bare Mo(110), reaction [C5H4N]* + Mo(NtBu)2(NMe2)2 → NMe2* + [C5H4N]Mo(NtBu)2(NMe2)* (Mo(NtBu)2(NMe2)2 = bis(tert-butylimido)bis(dimethylamido)molybdenum) at a full inhibitor layer of pyridine (bound by pyridine → C5H4N* + ½ H2; 4.6 per nm²), 1.54 nm² cell, gas at 10 Pa / transition-state theory on rev-vdW-DF2//r²SCAN+rVV10 (remark: not checked against measurements; from a constrained structure, not a true saddle; the final products' energy is unknown; with estimated vibrations) / log10 of the net rate per site in s⁻¹, ignoring competing reactions (150 °C): -60.7 / log10 of the net rate per site in s⁻¹, ignoring competing reactions (250 °C): -50.4 / log10 of the net rate per site in s⁻¹, ignoring competing reactions (350 °C): -43.3
Sc-doped monoclinic Hf₀.₅Zr₀.₅O₂ (P21/c) with Sc on 12.5% of cation sites and charge-compensating vacancies on 3.12% of O sites, in-plane cell vectors of the polar phase's (001) plane scaled by +2% biaxial strain, own orientation of lowest energy, one special quasi-random Hf₁₄Zr₁₄Sc₄O₆₂ cell / r²SCAN+rVV10 / volume per cation site: 34.71 Å³ / mean in-plane stress (positive if tensile): -0.1 GPa
ordered Hf₀.₅Zr₀.₅O₂ in Cmmm, no. 65, C interstitial defect (Cᵢ) / HSE06 (remark: a lower state may be missing; a further charge may be stable; this method missed its lab check) / highest stable charge: 4 e / lowest stable charge: -2 e
regular Si atom (as a self-trapping site) near the interface of monoclinic HfO2(001) on amorphous SiO2, 0.6 Å into the amorphous SiO2 from interface 1, at a site bonded to 4 O, Fermi level at the VBM of monoclinic HfO2 / r2SCAN (remark: one site in one model; includes a wider rearrangement of the stack; not checked against measurements) / formation energy from the neutral site as built (charge -2): 8.78 eV